DFT results

compound, symmetry, case, functional, remark, result
monoclinic Bi₂Sb₂SSe₅, "Pm, No. 6", -, r²SCAN+D4, -, electron effective mass 0.19 mₑ
monoclinic W₂Se₃Te, "C2/m, No. 12", "2D sheet, 2 layers", HSE06@PBE, -, conduction band minimum below the vacuum level 3.11 eV
rock-salt ZrN, Fm-3m, -, r2SCAN, -, "near-Fermi-level density of states (DOS, window half-width ≈ 0.4 eV) 0.321 states/eV per atom"
Co2PtPdNi8, Pm, -, PET-OMat-S (machine-learned potential), -, enthalpy of formation 0.00 eV/atom
monoclinic MgMnSeTe, "Pm, No. 6", "Cu incorporated on the Mn sublattice (CuMn), 1 in 8", RPBE, "doubtful: the moment doesn't fit the electron count, so bands are partly filled on this k-mesh", total spin magnetic moment of the cell 4.432 μ_B; highest spin moment of any atom 4.455 μ_B
trigonal MgCdZn₄O₆, "P3m1, No. 156", -, r2SCAN, -, enthalpy of formation -1.77 eV/atom
Ru3Ag, P4/mmm, "(110) surface, 7.6 Å film", PBE, doubtful: it includes the strain energy of another functional's geometry, surface formation energy 2.06 J/m2
C40 TaGe₂, -, "(0001) face, 6.7 Å film", rVV10, -, WF 4.44 eV